rock-salt hafnium monocarbide
functional: WC
volume per atom: 12.3 Å^3/atom

Mn3Zn2Al (P4/mmm)
functional: PET-OMat-S (machine-learned potential)
enthalpy of formation: -0.08 eV per atom